compound	system	method	remark	orientationally averaged ε$_∞$
P21/c HfO$_2$ co-doped with 6.25% Al and 6.25% Gd on the cation sublattice, charge-compensated by vacancies on 3.12% of O sites	σ = 0, single SQS configuration, Hf$_{28}$Al$_2$Gd$_2$O$_{62}$	r2SCAN+rVV10	not checked against measurements	4.41
monoclinic (P21/c) HfO2 with Y on 6.25% of the cation sites and W on 3.12% of the cation sites	stress-free, one quasi-random Hf29Y2WO64 cell	PBEsol	not checked against measurements	5.01
t-phase Hf$_{0.5}$Zr$_{0.5}$O$_2$ (P42/nmc) with 6.25% Tb (cation-site basis) and 1.56% compensating O vacancies (O-site basis)	σ = 0, single SQS configuration, Hf$_{15}$Zr$_{15}$Tb$_2$O$_{63}$	HSE06	not checked against measurements	4.56
monoclinic (P21/c) Hf0.5Zr0.5O2 with Si on 3.12% of the cation sites and Ce on 3.12% of the cation sites	stress-free, one quasi-random Hf15Zr15SiCeO64 cell	r2SCAN+rVV10	not checked against measurements	4.72
polar orthorhombic (Pca21) HfO2 with Y on 6.25% of the cation sites and H on 3.12% of the anion sites	stress-free, one quasi-random Hf30Y2O62H2 cell	PBEsol	not checked against measurements	5.11
(Y, V)-codoped t-Hf$_{0.5}$Zr$_{0.5}$O$_2$ (P42/nmc) with dopants on 9.38% and 9.38% of cation sites, respectively	σ = 0, single SQS configuration, Hf$_{13}$Zr$_{13}$Y$_3$V$_3$O$_{64}$	HSE06	not checked against measurements; the tetragonal cell is distorted, and is tetragonal only on average	4.61
Hf$_{0.5}$Zr$_{0.5}$O$_2$:Y,Mo (12.5 and 6.25 cat%, respectively) in the monoclinic P21/c phase	σ = 0, single SQS configuration, Hf$_{13}$Zr$_{13}$Y$_4$Mo$_2$O$_{64}$	r2SCAN+rVV10	not checked against measurements	4.90
P42/nmc HfO$_2$ containing 3.12 cation% Ca, compensating O vacancies on 1.56% and further uncompensated O vacancies on 1.56% of the O sites	σ = 0, single SQS configuration, Hf$_{31}$CaO$_{62}$	HSE06	not checked against measurements; the tetragonal cell is distorted, and is tetragonal only on average	4.50
Y-doped polar orthorhombic HfO$_2$ (Pca2₁) with Y on 12.5% of cation sites, compensating vacancies on 3.12% of O sites, and the dopants filling adjacent cation planes normal to b in turn	relaxed lattice, Hf$_{28}$Y$_4$O$_{62}$ simulation cell	r2SCAN	not checked against measurements	4.57
tetragonal (P42/nmc) Hf0.5Zr0.5O2 with Gd on 6.25% of the cation sites, Ti on 3.12% of the cation sites and compensating vacancies on 1.56% of the O sites	stress-free, one quasi-random Zr15Hf14Gd2TiO63 cell	r2SCAN+rVV10	not checked against measurements	4.92
polar orthorhombic (Pca21) HfO$_2$ with Sc on 3.12% of the cation sites and V on 3.12% of the cation sites	σ = 0, single SQS configuration, Hf$_{30}$ScVO$_{64}$	HSE06	not checked against measurements	4.48
tetragonal (P42/nmc) Hf0.75Zr0.25O2 with Si on 6.25% of the cation sites	stress-free, one quasi-random Hf23Zr7Si2O64 cell	r2SCAN	not checked against measurements; the tetragonal cell is distorted, and is tetragonal only on average; the cell is held, and may deform if free	4.70
polar o-ZrO$_2$ with 12.5% of the cations replaced by Sc and 3.12% of the O sites left vacant as compensation	(001) thin film under -2% biaxial strain, one quasirandom Zr$_{28}$Sc$_4$O$_{62}$ supercell	PBEsol	not checked against measurements; the polar phase is strongly distorted	5.41
polar orthorhombic HfO$_2$ whose cation sites are 3.12% La and 3.12% Y, with 1.56% of the O sites vacant to compensate	σ = 0, single SQS configuration, Hf$_{30}$LaYO$_{63}$	PBEsol	not checked against measurements	5.10
monoclinic (P21/c) Hf0.5Zr0.5O2 with Mg on 6.25% of the cation sites and Ta on 12.5% of the cation sites	stress-free, one quasi-random Hf13Zr13Ta4Mg2O64 cell	LDA	not checked against measurements	5.17
HfO$_2$:Si,Ce (3.12 and 3.12 cat%, respectively) in the monoclinic P21/c phase	σ = 0, single SQS configuration, Hf$_{30}$SiCeO$_{64}$	r2SCAN	not checked against measurements	4.57
La,H-codoped monoclinic ZrO$_2$ (P21/c) with La on 3.12% of cation sites and H on 1.56% of anion sites	σ = 0, single SQS configuration, Zr$_{31}$LaO$_{63}$H	r2SCAN+rVV10	not checked against measurements	4.90
monoclinic (P21/c) HfO2 with Y on 3.12% of the cation sites and H on 1.56% of the anion sites	stress-free, one quasi-random Hf31YO63H cell	HSE06	not checked against measurements	4.25
HfO$_2$:Ca,Nb (6.25 and 12.5 cat%, respectively) in the monoclinic P21/c phase	σ = 0, single SQS configuration, Hf$_{26}$Nb$_4$Ca$_2$O$_{64}$	HSE06	not checked against measurements	4.38
monoclinic P21/c Hf$_{0.5}$Zr$_{0.5}$O$_2$ with 18.8% cation-site Ho doping and 4.69% of O sites vacant for charge compensation	σ = 0, single SQS configuration, Hf$_{13}$Zr$_{13}$Ho$_6$O$_{61}$	PBEsol	not checked against measurements	4.89
(La, Mo)-codoped t-Hf$_{0.5}$Zr$_{0.5}$O$_2$ (P42/nmc) with dopants on 12.5% and 6.25% of cation sites, respectively	σ = 0, single SQS configuration, Hf$_{13}$Zr$_{13}$La$_4$Mo$_2$O$_{64}$	PBEsol	not checked against measurements; the tetragonal cell is distorted, and is tetragonal only on average	5.40
(Sc, V)-codoped t-HfO$_2$ (P42/nmc) with dopants on 6.25% and 6.25% of cation sites, respectively	σ = 0, single SQS configuration, Hf$_{28}$Sc$_2$V$_2$O$_{64}$	LDA	not checked against measurements; the tetragonal cell is distorted, and is tetragonal only on average; the cell is held, and may deform if free	5.37
(Ca, W)-codoped t-HfO$_2$ (P42/nmc) with dopants on 6.25% and 6.25% of cation sites, respectively	σ = 0, single SQS configuration, Hf$_{28}$Ca$_2$W$_2$O$_{64}$	LDA	not checked against measurements; the tetragonal cell is distorted, and is tetragonal only on average	5.25
polar orthorhombic (Pca21) ZrO2 with Y on 6.25% of the cation sites and Mo on 3.12% of the cation sites	stress-free, one quasi-random Zr29Y2MoO64 cell	HSE06	not checked against measurements	4.67
Pca2₁ HfO$_2$:C (3.12% anion-site substitution, 3.12% of O sites vacant for charge compensation)	relaxed lattice, Hf$_{32}$C$_2$O$_{60}$ simulation cell	HSE06	not checked against measurements	4.90
monoclinic (P21/c) HfO$_2$ with La on 12.5% of the cation sites and compensating vacancies on 3.12% of the O sites, with the dopants filling adjacent cation planes in turn, normal to the polar phase's a axis	relaxed lattice, Hf$_{28}$La$_4$O$_{62}$ simulation cell	HSE06	not checked against measurements	4.22
tetragonal (P42/nmc) HfO$_2$:Al,H with Al at a cation-site fraction of 3.12% and H at an anion-site fraction of 1.56%	σ = 0, single SQS configuration, Hf$_{31}$AlO$_{63}$H	r2SCAN	not checked against measurements; the tetragonal cell is distorted, and is tetragonal only on average	4.64
tetragonal (P42/nmc) HfO$_2$:Al,H with Al at a cation-site fraction of 6.25% and H at an anion-site fraction of 3.12%	σ = 0, single SQS configuration, Hf$_{30}$Al$_2$O$_{62}$H$_2$	HSE06	not checked against measurements; the tetragonal cell is distorted, and is tetragonal only on average; the cell is held, and may deform if free	4.36
(Y, P)-codoped t-Hf$_{0.5}$Zr$_{0.5}$O$_2$ (P42/nmc) with dopants on 3.12% and 3.12% of cation sites, respectively	σ = 0, single SQS configuration, Hf$_{15}$Zr$_{15}$YPO$_{64}$	HSE06	not checked against measurements	4.51
tetragonal (P42/nmc) Hf0.5Zr0.5O2 with Eu on 12.5% of the cation sites and compensating vacancies on 3.12% of the O sites	stress-free, one quasi-random Hf14Zr14Eu4O62 cell	HSE06	not checked against measurements; the tetragonal cell is distorted, and is tetragonal only on average; nearer to cubic than to tetragonal	4.50
HfO$_2$:Al,Mo (12.5 and 6.25 cat%, respectively) in the monoclinic P21/c phase	σ = 0, single SQS configuration, Hf$_{26}$Al$_4$Mo$_2$O$_{64}$	r2SCAN	not checked against measurements	4.62
Pca2₁ Hf$_{0.5}$Zr$_{0.5}$O$_2$:C (1.56% anion-site substitution, 1.56% of O sites vacant for charge compensation)	σ = 0, single SQS configuration, Hf$_{16}$Zr$_{16}$CO$_{62}$	PBEsol	not checked against measurements	5.48